Simulation summary

Crystal, Case, Theory, Remark, Result
"Si(100)-(2×1), with one Cl on each dimer atom", "etch step (*Ge)2(*GeCl)SiCl + HCl(g) → (*Ge)(*GeCl)SiCl2 + *GeH (HCl breaking the Si-Ge back bond; Ge in place of three of the site's Si neighbours), 1.18 nm² cell", HSE06-D3(BJ)//r2SCAN+rVV10, r2SCAN+rVV10 missed its lab check on barriers; a higher saddle may lie on the way, forward barrier from the adsorbed state 1.80 eV; transition-state energy relative to the separated reactants 1.62 eV; Ea (reverse) 1.32 eV; overall activation energy (maximum energy increase from any state to any subsequent state) 1.80 eV
clean Mo(110), "reaction MoO2Cl2 → MoO2Cl2* (between the inhibitors) at a full inhibitor layer of trimethoxy(propyl)silane (bound by Si(nPr)(OMe)3 → SiC5H13O2* + CH2O* + ½ H2; 2.0 per nm²), 1.54 nm² cell", optB88-vdW//r2SCAN+rVV10, "not checked against measurements; the adsorbed precursor is ionized, so this holds only at about one per cell; the top may be a constrained point on the way into the layer", activation energy Ea referenced to the adsorbed state 0.08 eV